{"compound": "SnCa4N4", "space_group": "P-1", "method": "hybrid DFT (HSE06)", "total magnetic moment per atom [μB/atom]": 0.00}
{"compound": "double perovskite NbScBa2O6", "method": "r²SCAN+rVV10", "total magnetic moment per atom [μB/atom]": 0.00}
{"compound": "ZnBaOTe", "space_group": "P63mc", "method": "r²SCAN+rVV10", "total magnetic moment per atom [μB/atom]": 0.00}
{"compound": "antiperovskite SnSc3C", "method": "r²SCAN+rVV10", "total magnetic moment per atom [μB/atom]": 0.00}
{"compound": "Sc2CuKSe4", "space_group": "Cmcm", "method": "r²SCAN+rVV10", "total magnetic moment per atom [μB/atom]": 0.00}
{"compound": "tetragonal PTO", "space_group": "P4mm", "method": "DFT (r2SCAN)", "total magnetic moment per atom [μB/atom]": 0.00}
{"compound": "Sc3AsTe3", "space_group": "I4132", "method": "r²SCAN+rVV10", "total magnetic moment per atom [μB/atom]": 0.00}
{"compound": "AlZr16Si7", "space_group": "I422", "method": "DFT (r2SCAN)", "total magnetic moment per atom [μB/atom]": 0.00}
{"compound": "Zr2YN3", "space_group": "C2/m", "method": "DFT (r2SCAN)", "total magnetic moment per atom [μB/atom]": 0.00}
{"compound": "SnAc2I2", "space_group": "R-3m", "method": "r²SCAN+rVV10", "total magnetic moment per atom [μB/atom]": 0.00}
{"compound": "VCdAgO4", "space_group": "Pnma", "method": "DFT (r2SCAN)", "total magnetic moment per atom [μB/atom]": 0.00}
{"compound": "indium oxyhydroxide", "space_group": "Pmn21", "method": "DFT (r2SCAN)", "total magnetic moment per atom [μB/atom]": 0.00}
{"compound": "fergusonite yttrium niobate", "space_group": "C2/c", "method": "r²SCANh", "total magnetic moment per atom [μB/atom]": 0.00}
{"compound": "Rh3ThC", "space_group": "Pm-3m", "method": "r²SCAN+rVV10", "total magnetic moment per atom [μB/atom]": 0.00}
{"compound": "YCoB4", "space_group": "Pbam", "method": "DFT (r2SCAN)", "total magnetic moment per atom [μB/atom]": 0.00}
{"compound": "GaCuZr", "space_group": "P63/mmc", "method": "DFT (r2SCAN)", "total magnetic moment per atom [μB/atom]": 0.00}